First-principles data

When TiVGe (space group P$\bar{6}$2m) is calculated with WC (remark: doubtful: it includes the strain energy of another functional's geometry), the total-energy difference E − E_P4/nmm is 105.0 meV/atom.